Simulation summary

Task: estimate the r2SCAN result for a neutral yttrium-site vacancy (V<sub>Y</sub>) in Cu<sub>2</sub>YMg<sub>4</sub> (R-3m, rhombohedral) (28 atoms per supercell).
Answer: mean outward shift of the defect site's first shell of neighbours -0.330 Å and largest shift of a host atom 1.804 Å

Q: What does r2SCAN give for a neutral indium-on-gallium antisite defect (In<sub>Ga</sub>) (site 1 of 2) in AlGa<sub>2</sub>InAs<sub>4</sub> (Pm, monoclinic) (32 atoms per supercell)?
A: The mean outward shift of the defect site's first shell of neighbours is 0.133 Å and the largest shift of a host atom is 0.143 Å.